Computed values

formula; space group; theory; ΔHf [eV/atom]
Mg3Rh3In; R-3m; LDA; -0.47